Simulation summary

Within PET-MAD-S 1.6 (machine-learned potential), Pb7S6Se (R-3) is found to have a lowest q = 0 optical phonon frequency ν_opt (minus sign if imaginary) of 42.44 1/cm.
Within DFT-HSE06, trigonal Nb3TiC2Ge2 (#156) is found to have a lowest q = 0 optical phonon frequency ν_opt (minus sign if imaginary) of 101.0 1/cm.
tetragonal SrPdAl3 (#107) was studied in DFT-HSE06, where its lowest q = 0 optical phonon frequency ν_opt (minus sign if imaginary) equals 105.3 1/cm.
Within DFT-PBEsol, trigonal PbInAlF6 (#149) is found to have a lowest q = 0 optical phonon frequency ν_opt (minus sign if imaginary) of -68.41 1/cm.
orthorhombic Zr2IrAu (#26) was studied in PET-OMat-S (machine-learned potential), where its lowest q = 0 optical phonon frequency ν_opt (minus sign if imaginary) equals 64.93 1/cm.
Within rVV10, C10H16N2O3Se4 (C2/c) is found to have a lowest q = 0 optical phonon frequency ν_opt (minus sign if imaginary) of 12.84 1/cm.
Within DFT-r2SCAN, CaLaCo4Ge4 (P4/mmm) is found to have a lowest q = 0 optical phonon frequency ν_opt (minus sign if imaginary) of 89.76 1/cm.
tetragonal Sc5Fe4Ga (#123) was studied in PET-OMat-S (machine-learned potential), where its lowest q = 0 optical phonon frequency ν_opt (minus sign if imaginary) equals 48.73 1/cm.
rhombohedral rubidium germanium chloride (#148) was studied in PET-OMat-S (machine-learned potential), where its lowest q = 0 optical phonon frequency ν_opt (minus sign if imaginary) equals 28.67 1/cm.
Within DFT-PBEsol, orthorhombic LaScAl2O6 (#44) is found to have a lowest q = 0 optical phonon frequency ν_opt (minus sign if imaginary) of -124.0 1/cm, a mean high-frequency relative permittivity of 4.622 and a directionally averaged long-wavelength refractive index of 2.150.
Within DFT (LDA), Ni2GeS4 (Fd-3m) is found to have a lowest q = 0 optical phonon frequency ν_opt (minus sign if imaginary) of 94.59 1/cm.
Rb4TaNb3N8 (P-4) was studied in SevenNet-l3i5 (machine-learned potential), where its lowest q = 0 optical phonon frequency ν_opt (minus sign if imaginary) equals -35.09 1/cm.
triclinic C5H12Cl2N4OZn (#2) (under 1.5 GPa) was studied in rVV10, where its lowest q = 0 optical phonon frequency ν_opt (minus sign if imaginary) equals 43.91 1/cm.
Within MACE-MPA-0 (machine-learned potential), Zn2HgS2Te (Imm2) is found to have a lowest q = 0 optical phonon frequency ν_opt (minus sign if imaginary) of 43.45 1/cm.
Within SevenNet-0 (machine-learned potential), Sr2Cu2BiSb (P-4m2) is found to have a lowest q = 0 optical phonon frequency ν_opt (minus sign if imaginary) of -33.91 1/cm.
Within MACE-MPA-0 (machine-learned potential), rhombohedral Hg7Se5Te2 (#160) is found to have a lowest q = 0 optical phonon frequency ν_opt (minus sign if imaginary) of 14.51 1/cm.
Within PET-MAD-S 1.6 (machine-learned potential), LaHg2Al (Fm-3m) is found to have a lowest q = 0 optical phonon frequency ν_opt (minus sign if imaginary) of 80.33 1/cm.
AlB2-type niobium diboride was studied in MACE-MPA-0 (machine-learned potential), where its lowest q = 0 optical phonon frequency ν_opt (minus sign if imaginary) equals 354.4 1/cm.
Within DFT-PBEsol, tetragonal Sr4PBiO (#107) is found to have a lowest q = 0 optical phonon frequency ν_opt (minus sign if imaginary) of 54.23 1/cm.
tetragonal Sr5Pt2Sn (#140) was studied in SevenNet-l3i5 (machine-learned potential), where its lowest q = 0 optical phonon frequency ν_opt (minus sign if imaginary) equals 36.26 1/cm.
Within PET-MAD-S 1.6+D3(BJ) (machine-learned potential), trigonal Sn2TiS4Se2 (#156) is found to have a lowest q = 0 optical phonon frequency ν_opt (minus sign if imaginary) of 22.02 1/cm.
Within SevenNet-l3i5+D3(BJ) (machine-learned potential), HfP2O6F2 (P-3m1) is found to have a lowest q = 0 optical phonon frequency ν_opt (minus sign if imaginary) of 45.50 1/cm.
Within DFT-PBEsol, rhombohedral CsPtF6 (#166) is found to have a lowest q = 0 optical phonon frequency ν_opt (minus sign if imaginary) of -27.05 1/cm.
CsCrSO6 (P312) was studied in PET-OMat-S (machine-learned potential), where its lowest q = 0 optical phonon frequency ν_opt (minus sign if imaginary) equals 53.93 1/cm.
Within DFT-PBEsol, Ca4SnSiO8 (Cmmm) is found to have a lowest q = 0 optical phonon frequency ν_opt (minus sign if imaginary) of -146.3 1/cm, a mean high-frequency relative permittivity of 3.874 and a directionally averaged long-wavelength refractive index of 1.968.
Within DFT-PBEsol, ScAlN2 (C2/m) (on the lattice of GaAlN2) is found to have a lowest q = 0 optical phonon frequency ν_opt (minus sign if imaginary) of 275.6 1/cm, a mean high-frequency relative permittivity of 8.267 and a directionally averaged long-wavelength refractive index of 2.875.
Within MACE-MPA-0 (machine-learned potential), rhombohedral Cd3Hg4S3Se4 (#160) is found to have a lowest q = 0 optical phonon frequency ν_opt (minus sign if imaginary) of -74.44 1/cm.
Within MACE-MPA-0 (machine-learned potential), monoclinic MgNb5O12 (#5) is found to have a lowest q = 0 optical phonon frequency ν_opt (minus sign if imaginary) of -140.7 1/cm.
Within DFT-r2SCAN, triclinic CuGaClBr3 (#1) is found to have a lowest q = 0 optical phonon frequency ν_opt (minus sign if imaginary) of 40.06 1/cm.
PbSn2S3 (P-3m1) was studied in PET-OMat-S (machine-learned potential), where its lowest q = 0 optical phonon frequency ν_opt (minus sign if imaginary) equals -30.02 1/cm.
Within PET-OMat-S (machine-learned potential), tetragonal Sc4ZrAu (#123) is found to have a lowest q = 0 optical phonon frequency ν_opt (minus sign if imaginary) of 55.92 1/cm.
Within EAM (force field), rhombohedral MgTi3Pt4 (#166) is found to have a lowest q = 0 optical phonon frequency ν_opt (minus sign if imaginary) of 61.61 1/cm.